DFT results

compound & symmetry & system & functional & remark & surface energy σ [J m⁻²] \\
\hline
(11-20)-oriented AgAu surface & P-6m2 & 5.8 Å thick film & PBEsol+D3(BJ) & doubtful: it includes the strain energy of another functional's geometry & 1.81 \\